- InGa7P2As6 (space group Cmm2), neutral In-on-Ga antisite (site 1 of 5), 32-atom cell: HSE06 computed largest energy gap near the Fermi level 1.465 eV, computed energy of the lowest unoccupied state relative to the highest occupied state 1.465 eV
- tetragonal TiHfCN (space group P4/mmm), (110) slab, 11.0 Å film: BLYP DOS near EF (about ±0.2 eV) 0.262 states/eV per atom